DFT results

We ran r²SCAN+D3(BJ) on AuBa2P in R-3m, no. 166 (remark: doubtful: it includes the strain energy of another functional's geometry) and found that its ΔEf is -1.02 eV atom⁻¹. We ran PET-OMAD-S (machine-learned potential) on As3CuGe2 in Cc, no. 9 and found that its ΔEf is -0.02 eV atom⁻¹. When La2Ir2Al3 in C2/m is calculated with DFT-PBEsol, the ΔEf is -0.77 eV atom⁻¹. We ran PET-MAD-S 1.6 (machine-learned potential) on AgAl9Pd5 in R3, no. 146 and found that its ΔEf is -0.67 eV atom⁻¹. When ordered Ta0.25Nb0.75Ru in I4/mmm, no. 139 is calculated with RPA@r²SCAN, the ΔEf is -0.26 eV atom⁻¹. We ran DFT-r2SCAN on FeMnTa2 in P4/mmm, no. 123 and found that its ΔEf is -0.08 eV atom⁻¹. We ran MS-B86bl on BaInGaO4 in Imma and found that its ΔEf is -1.79 eV atom⁻¹. We ran DFT-HSE06 on GdMn2Si2 in I4/mmm, no. 139 (remark: doubtful: it includes the strain energy of another functional's geometry) and found that its ΔEf is -0.30 eV atom⁻¹. When IrMoTi3 in Cmcm, no. 63 is calculated with DFT-r2SCAN, the ΔEf is -0.56 eV atom⁻¹. When AcCs2Te4Y in Imm2, no. 44 is calculated with MACE-MPA-0 (machine-learned potential), the ΔEf is -1.47 eV atom⁻¹. When Pt4Sb6Sr in C2/c, no. 15 is calculated with optB88-vdW (remark: doubtful: it includes the strain energy of another functional's geometry), the ΔEf is -0.50 eV atom⁻¹. When Pt3S4SeTe in R3, no. 146 is calculated with DFT (LDA) (remark: doubtful: it includes the strain energy of another functional's geometry), the ΔEf is -0.46 eV atom⁻¹. When ScPt2Si in Cmcm is calculated with MS1, the ΔEf is -1.19 eV atom⁻¹. We ran DFT-r2SCAN on Pb6S2SeTe3 in C2/m, no. 12 and found that its ΔEf is -0.58 eV atom⁻¹. When Co2Cu6Pd3Pt5 in P1, no. 1 is calculated with DFT-r2SCAN, the ΔEf is -0.06 eV atom⁻¹. When AlInB4SbAs5 in Cm is calculated with DFT-PBEsol, the ΔEf is 0.18 eV atom⁻¹. We ran DFT-PBEsol on Cl4Hg2K2O3S in P21/m, no. 11 and found that its ΔEf is -1.32 eV atom⁻¹. We ran PET-OMAD-S (machine-learned potential) on Ti5SeS3 in Cm and found that its ΔEf is -1.35 eV atom⁻¹. We ran rev-vdW-DF2 on Ge3La2Pt2Si in Amm2, no. 38 (remark: doubtful: it includes the strain energy of another functional's geometry) and found that its ΔEf is -0.95 eV atom⁻¹. We ran WC on α-N2SZr2 (remark: doubtful: it includes the strain energy of another functional's geometry) and found that its ΔEf is -2.03 eV atom⁻¹. When BaCoO6SrV in F-43m, no. 216 is calculated with DFT-r2SCAN, the ΔEf is -2.56 eV atom⁻¹. When Ge4Pd5Pt4 in I4/m, no. 87 is calculated with PET-OMat-S (machine-learned potential), the ΔEf is -0.42 eV atom⁻¹. When AlAsGeSr2 in P21/m, no. 11 is calculated with DFT-PBEsol, the ΔEf is -0.69 eV atom⁻¹. We ran DFT-PBEsol on Al2InSb3 in Cmc21, no. 36 and found that its ΔEf is -0.09 eV atom⁻¹.